Calculated properties

r²SCAN+D3(BJ) gives rhombohedral TaMoS$_{2}$Se$_{2}$ (R3m, No. 160) a computed band gap E$_{g}$ of 0.0 eV.
r2SCAN gives KHI2 (R-3m) a formation enthalpy of -0.9 eV/atom.
r2SCAN gives trigonal Mo$_{3}$VSe$_{3}$Te$_{5}$ (P3m1, No. 156) a mean density of states in a window of roughly ±0.4 eV centred on E$_{F}$ of 0.127 states/eV per atom, a DOS spin polarization near E$_{F}$ of 23.92 % and a maximum local spin moment of 1.193 Bohr magnetons.
SevenNet-0 (machine-learned potential) predicts that orthorhombic ScTaC$_{2}$ (Pmmn, No. 59) (-2% uniaxial strain parallel to [100]) has an atomic volume of 12 Å3/atom.
PBEsol+SOC gives tetragonal HfCrPd$_{6}$ (P4/mmm, No. 123) a total magnetic moment per atom of 0.3 μ_B/atom.
PBEsol gives cubic BaNbO$_{3}$ (Pm$\bar{3}$m, No. 221) (under 12 GPa) a bulk elastic modulus of 240 GPa.
r²SCAN+D3(BJ) predicts that orthorhombic AgCd$_{2}$AlS$_{4}$ (Aem2, No. 39) (remark: doubtful: it includes the strain energy of another functional's geometry) has a formation enthalpy of -0.8 eV/atom.
HSE06+D3(BJ) predicts that trigonal HfTi$_{2}$Te$_{6}$ (P$\bar{3}$1m, No. 162) (remark: doubtful: the average over energy may be far from the value at the Fermi level itself, and can even change the other way) has a mean density of states in a window of roughly ±0.2 eV centred on E$_{F}$ of 0.239 states/eV per atom.
MACE-MPA-0 (machine-learned potential) predicts that Mn4PAs3 (Pm) (+2.4% uniaxial strain along [001]) has a strain-induced change in total energy of 4.691 meV/atom and a uniaxial tensile stress (negative in compression) of 4.496 GPa.
HSE06 predicts that rhombohedral InPF$_{6}$ (R$\bar{3}$, No. 148) has an atomic volume of 16 Å3/atom.
PBEsol gives orthorhombic TiRuNi$_{3}$Ga$_{3}$ (Amm2, No. 38) a mass density of 8.828 g/cc, an average nearest-neighbor distance ⟨d$_{NN}$⟩ of 2.493 Å, a cell parameter a of 4.164 Å, a lattice parameter b of 8.480 Å, a unit-cell parameter c of 5.691 Å and a mean bond length between the Ga site and its 14 nearest neighbours of 2.709 Å.
GLLB-SC predicts that trigonal Mg$_{3}$Zn$_{3}$S$_{2}$Se$_{4}$ (P3m1, No. 156) (under 1 GPa) has a computed band gap E$_{g}$ of 3.1 eV.